First-principles data

Formula & Space group & Case & Method & Remark & Result & experiment \\
\hline
monoclinic Lu$_{2}$GeO$_{5}$ & C2/c, no. 15 & - & r²SCAN & - & max. principal κ$_{L}$ (300 K, BTE, r2SCAN) 2.82 W m⁻¹ K⁻¹ & - \\
monoclinic Cu$_{2}$ZnSnSeS$_{3}$ & Cm, no. 8 & - & Boltzmann equation in r2SCAN & - & fractional contribution of intermode tunnelling to κ$_{ph}$ at T = 300 K from the phonon Boltzmann equation in r2SCAN 1.46 %; κ$_{ph}$ anisotropy (most conductive over least conductive direction) at T = 300 K in r2SCAN 1.2; lowest directional κ$_{L}$ at 300 K (r2SCAN) 7.35 W m⁻¹ K⁻¹; mean relative phonon linewidth at 300 K (r2SCAN) 2.4 %; lattice thermal conductivity (κ$_{xx}$ + κ$_{yy}$ + κ$_{zz}$)/3 at 300 K (r2SCAN, BTE) 7.92 W m⁻¹ K⁻¹ & - \\
rhombohedral Pt$_{2}$AuPb$_{4}$ & R$\bar{3}$m, no. 166 & - & r²SCAN & - & mass density 13.63 g/cc; E$_{compound}$ − E$_{competing}$ phases -7 meV/atom; cohesive energy E$_{c}$ 3.95 eV atom⁻¹; electronic DOS g(E$_{F}$) 0.38 per eV per atom & - \\
Sr3Al2N4 & Pnna & temperature: 300 & Boltzmann equation in the hybrid HSE06 & - & mean phonon thermal conductivity at 300 K from Boltzmann transport with the HSE06 hybrid functional 3.71 W m⁻¹ K⁻¹; min. principal κ$_{L}$ (300 K, BTE, HSE06) 2.54 W m⁻¹ K⁻¹; κ$_{L}$ anisotropy (max/min) at 300 K from the HSE06 phonon BTE 2.32; average phonon broadening relative to mode frequency at 300 K from the BTE with the HSE06 hybrid functional 1.84 %; proportion of lattice thermal conductivity due to interband phonon tunnelling at 300 K (Boltzmann transport, HSE06) 15.04 % & - \\
tetragonal Al$_{2}$SiTe & I$\bar{4}$2d, no. 122 & - & HSE06+D3 & with spin-orbit coupling & E$_{compound}$ − E$_{competing}$ phases 71 meV/atom & - \\
monoclinic CrTiVTe$_{4}$ & Cm, no. 8 & - & r²SCAN & - & calculated E$_{gap}$ 0.0 eV & - \\
MgTi4N5 & Immm & - & r²SCAN & - & rms group velocity of electrons at the Fermi energy 5.54 10⁵ m/s; ω$_{p}$ (E ∥ a) 4.93 eV; plasma frequency along the b axis 6.32 eV; intraband plasma frequency for c-axis polarisation 3.24 eV & - \\
Li2Tl2GeTe4 & Ibam & temperature: 600, bands: hse06, carriers: electrons, doping: 19 & AMSET without the carriers' screening of phonons (r2SCAN's bands fitted to HSE06's, with spin-orbit coupling) & - & n-type carrier mobility at 600 K computed with AMSET 14 cm²/(V s); electron mobility μ$_{e}$ at 600 K along the second-highest-mobility axis (AMSET) 14 cm²/(V s); Fröhlich scattering fraction for electrons in the impurity-free crystal at 600 K 99 %; electron POP scattering rate at 600 K (undoped crystal) 270.4 per ps; electron drift mobility μ computed using AMSET at a carrier density of 10¹⁹ cm⁻³ and 600 K 14 cm²/(V s); electrical conductivity σ calculated with AMSET for 10¹⁹ cm⁻³ electron doping at 600 K 22 S/cm & - \\
tetragonal Ag$_{2}$HgSiTe$_{4}$ & I$\bar{4}$2m, no. 121 & - & r2SCAN+rVV10 & - & calculated Kane parameter E$_{p}$ for the transition across the lowest direct bandgap 3.76 eV & - \\
monoclinic InGa$_{2}$Te$_{3}$ & C2/m, no. 12 & - & r2SCANh & - & net magnetic moment μ 0.0 μB/atom & - \\
Pr3Co13B2 & P6/mmm & - & r²SCAN & 4f moments left out; the magnetic order is undecided & highest magnetic moment on any atom 1.94 μB; saturation magnetization 0.83 T; unsigned degree of spin polarisation at E$_{F}$ 57 %; energy of the lowest non-ferromagnetic order relative to the ferromagnetic state 2 meV per magnetic atom & saturation moment per atom 1.16 μB \\
tetragonal AgCuZnSiTe$_{4}$ & I$\bar{4}$, no. 82 & - & Boltzmann equation in r2SCAN & - & fractional contribution of intermode tunnelling to κ$_{ph}$ at T = 300 K from the phonon Boltzmann equation in r2SCAN 2.78 %; ratio of largest to smallest principal lattice thermal conductivity at 300 K from the phonon Boltzmann equation at the r²SCAN level 1.22; worst-direction phonon thermal conductivity k$_{ph}$ at 300 K (Boltzmann transport, r2SCAN) 2.46 W m⁻¹ K⁻¹; average phonon linewidth-to-frequency ratio at 300 K from the Boltzmann transport equation with r2SCAN 1.92 %; r2SCAN direction-averaged lattice thermal conductivity κ$_{L}$ at 300 K 2.83 W m⁻¹ K⁻¹ & - \\